Simulation summary

- monoclinic LiSmP₄O₁₂ (C2/c, monoclinic): DFT-r2SCAN √⟨u_a²⟩ of P at 298 K 0.076 Å, rms displacement u_rms of P along [010] at T = 298 K 0.076 Å, root mean square atomic displacement (P, ∥ c, 298 K) 0.080 Å, √⟨u_a²⟩ of O at 298 K 0.103 Å, rms displacement u_rms of O along [010] at T = 298 K 0.098 Å, root mean square atomic displacement (O, ∥ c, 298 K) 0.101 Å
- FeAsP (Pmn21): DFT-r2SCAN √⟨u_a²⟩ of P at 298 K 0.063 Å, rms displacement u_rms of P along [010] at T = 298 K 0.057 Å, root mean square atomic displacement (P, ∥ c, 298 K) 0.055 Å